First-principles data

Compound  Symmetry  Method  Remark  Computed band gap [eV]  observed
CrRh6Ga5  Cmmm, orthorhombic  r²SCAN  -  0.0  -
MgHg2CdSe4  I-42m, tetragonal  evGW0  -  1.4  -
La2SnSe5  Pbam, orthorhombic  r2SCAN+rVV10  -  0.0  La2SnSe5 (phase not stated): optical gap = 1.65 eV
SrGa2As2  P2/m  DD-r2SCANH with spin-orbit coupling  -  0.9  -
Cd2GeO4  Pnma, orthorhombic  HSE  -  3.1  band gap = 3.15 eV (indirect)
galena (PbS)  Fm-3m, cubic  G0W0 with spin-orbit coupling  -  0.4  band gap = 0.4 eV (298 K)
LiGeTe2  P-1, triclinic  HSE  -  1.0  -
Bi7GeRu16O48  P-31m, trigonal  r²SCAN  -  0.0  -
TlAuTe3  C2/c, monoclinic  HSE06 with spin-orbit coupling  -  0.9  -
Ag3SnTe3  P21/c, monoclinic  HSE  -  0.8  -
Pb2HfZrO6  R3, rhombohedral  HSE  -  4.1  -
CdAl4As4S  R3m, rhombohedral  DD-RSH-CAM with spin-orbit coupling  -  2.3  -
Ni2V4O9  P-3c1, trigonal  HSE  -  1.4  -
AcTe  Fm-3m, cubic  r2SCAN+rVV10  -  0.0  -
MgPtZn  Cmcm  r²SCAN  -  0.0  -
NdNi2Al3  P6/mmm, hexagonal  r²SCAN  4f levels left out  0.0  -
Li2TeO4  P4122  HSE  -  4.5  -
Ag2CdGeSe4  I-4, tetragonal  HSE  -  1.2  -
Ga4GeSb2Se  I-42m, tetragonal  HSE  -  0.7  -
Ge6SiO8  F-43m, cubic  r²SCAN  -  2.8  -
Y10Ge3Bi3  P-62m, hexagonal  r2SCAN+rVV10  -  0.0  -
TlVO3  Pbcm, orthorhombic  HSE  -  4.3  -
Zr2C  P-3m1  r²SCAN  -  0.0  -
LiMoS2  P-1, triclinic  HSE  -  1.6  -